Computed values

orthorhombic BiP (Pnma), at 0.5 GPa by MACE-MPA-0 (machine-learned potential) → enthalpy relative to the C2/m structure 39.38 meV/atom